- α-cristobalite SiO2(101) with 4.9 Q3 silanols per nm², etch step (*CH2)2(*O)SiF + CH3F(g) → (*CH2)(*O)SiF2 + *CH2(CH3) (CH3F breaking the Si-C back bond; CH2 in place of two of the site's O neighbours), lateral cell area of 1.63 nm²: r2SCAN+rVV10 (remark: not checked against measurements) adsorption energy before reaction (negative if bound) -0.43 eV, reaction energy (from the separated reactants to the product) 1.17 eV, reaction energy (from the separated reactants to the product, at the best site found) -1.40 eV
- otherwise hydrogen-terminated Si(001) 2x1 surface, reaction SiH3Cl(g) → SiH3* + Cl* (dissociative adsorption) at the two atoms of one dimer (bare Si and bare Si), 2.36 nm² slab cell: r2SCAN+rVV10 (remark: not checked against measurements) adsorption energy before reaction (negative if bound) -0.43 eV, reaction energy (from the separated reactants to the product) -2.47 eV